Computed values

When an O atom (bonded to 1 In, 2 Ga and 1 Zn at 1.90 to 2.28 Å) in a-InGaZnO<sub>4</sub> at a low density of 5.24 g/cm³ (defect-free, quenched sample 2) is calculated with HSE06 on r²SCAN geometries (remark: such values missed their lab check; a learned potential made the glass), the nuclear quadrupole coupling constant C_Q of ¹⁷O is 4.90 MHz.